Computed values

Q: What does DFT-r2SCAN give for a F interstitial in cubic BAs (net charge +1 e) (remark: rough, as an atom is too loosely held to be harmonic; its structure depends on the supercell's size)?
A: The k_stretch(F–B) for the nearest B is 12.4 eV/Å², the k_stretch(F–As) for the nearest As is 7.7 eV/Å², the radial F–As force constant kr (2nd closest neighbouring As atom) is 5.3 eV/Å², the radial F–B force constant kr (2nd closest neighbouring B atom) is 2.7 eV/Å² and the F–B stretching force constant for the 3rd nearest B atom is 2.4 eV/Å².

Q: What does one-shot HSE06 on r²SCAN+rVV10 orbitals and geometries give for a free-standing (001) slab of monoclinic (P21/c) ZrO2 with 6 cation layers (2 H2O adsorbed on each surface per 27 Å² cell) (remark: not checked against measurements; sensitive to the arrangement of H; the k-mesh can miss a band edge)?
A: The ionization energy averaged over both surfaces is 7.21 eV, the mean electron affinity of the two faces is 1.79 eV and the calculated Eg (counting any surface states) is 5.41 eV.

Task: estimate the DFT-r2SCAN result for an H atom (neighbours Ga at 1.60 Å (which has 3 O); nearest O at 2.71 and 2.79 Å) at an O vacancy holding one H (charge +1; as H on metal; the missing O was bonded to 1 Ga and 2 Zn; nearest metals Ga at 1.7 Å, Zn at 2.2 Å, Zn at 2.3 Å, Ga at 3.2 Å and Ga at 3.4 Å) in amorphous InGaZnO4 (remark: such values missed their lab check, which had only other elements; a learned potential made the glass).
Answer: C_Q(²H) 0.068 MHz and ηQ 0.08

Task: estimate the r²SCAN+rVV10 result for the band of the antisymmetric N-H stretch of hydrogen-bonded NH2 bonded to Si (the lower in wavenumber of 2 such; 3 modes per cell) at the reacting site after the step N-MoF5* + NH3 → N-MoF4(NH2)* + HF (earlier: MoF6 binds at N-H and loses F as HF; one surface proton had also moved) on β-Si3N4(0001) covered with NH2 (6.0 nm⁻²) and NH (6.0 nm⁻²) (lateral cell size 1.5 nm²) (remark: the product may have lower forms).
Answer: ⟨d⟩ of the stretching bonds 1.013 Å, longitudinal Cartesian force constant between the bonded atoms 41.2 eV/Å² and hydrogen-bond length from H to F or N 2.18 Å